Formula  Space group  Case  Method  Remark  Result
PdGeS3  C2/m  vacancy on the palladium sublattice (V_Pd), in the growth that favours it most  r2SCAN+rVV10 with HSE06 band edges  -  formation energy for EF in the middle of the band gap 1.91 eV
HP-clinoenstatite magnesium metasilicate  -  fluorine atom occupying an oxygen lattice site (F_O), site 8f at 0.12 0.27 0.13  r2SCAN with HSE06 band edges  -  number of unpaired electrons in the +1 charge state 0.00; number of unpaired electrons in the 0 charge state 1; number of unpaired electrons in the -1 charge state 0.00
Ge(SO3)2  P21/c  Dy on Ge's site, in the growth that favours it most  r2SCAN with HSE06 band edges  further charges may be stable  defect formation energy of the +1 charge state for EF at the valence band edge 1.91 eV; defect formation energy of the 0 charge state for EF at the valence band edge 3.23 eV; defect formation energy of the -1 charge state for EF at the valence band edge 5.52 eV
NbMnP (niobium manganese phosphide)  Pnma  -  r2SCAN  -  magnetic moment per atom 0.00 μB/atom
Ca3Al2As4 (calcium aluminum arsenide)  C2/c  vacancy on the aluminum sublattice (V_Al)  r2SCAN with HSE06 band edges  further charges may be stable  number of unpaired electrons in the +1 charge state 0.00; number of unpaired electrons in the -1 charge state 0.00; number of unpaired electrons in the -2 charge state 1; number of unpaired electrons in the -3 charge state 0.00
Ba3Si4 (barium silicide)  P42/mnm  (001) face, half a plane of Ba termination above Ba, from the bulk band edges  HSE06  -  ionisation energy 2.72 eV
aluminum nitride  -  cobalt atom occupying an aluminum lattice site (Co_Al)  HSE06  -  (+/0) charge transition level above the VBM 0.56 eV; (+/0) charge transition level below the CBM 5.04 eV; (0/-) charge transition level above the VBM 2.03 eV; (0/-) charge transition level below the CBM 3.57 eV; (-/2-) charge transition level above the VBM 5.51 eV; (-/2-) charge transition level below the CBM 0.09 eV
gallium nitride  -  defect pair of a hydrogen interstitial defect and a vacancy on the nitrogen sublattice (H_i–V_N)  HSE06  the atom fills the vacancy  metastable (2+/+) charge transition level above the VBM 2.51 eV; metastable (2+/+) charge transition level below the CBM 0.68 eV